| crystal | space group | system | method | remark | theoretical band gap [eV] |
|---|---|---|---|---|---|
| Ba2YAg5S6 | C2/m | +0.5% biaxial strain in the (010) plane | hybrid DFT (HSE06) | - | 2.08 |
| Co<sub>5</sub>Li | P4/mmm, #123 | - | HSEsol | - | 0.00 |
| ClFeNaO<sub>6</sub> | P312, #149 | - | AM05 | - | 0.00 |
| ordered Sc<sub>0.5</sub>Al<sub>0.5</sub>N | P4/mmm, #123 | - | DD-r2SCANH | - | 1.79 |
| N<sub>4</sub>NbV<sub>3</sub> | Pmm2, #25 | - | hybrid DFT (HSE06) | - | 0.00 |
| P<sub>2</sub>PtSr | P2/m, #10 | - | OFR2 | - | 0.00 |
| HfNi3 | Pm-3m | - | optB88-vdW | - | 0.00 |
| AsSbSeTe<sub>2</sub> | C2/m, #12 | - | DFT (LDA) | doubtful: the gap is so narrow that the bands may be crossed or inverted | 0.10 |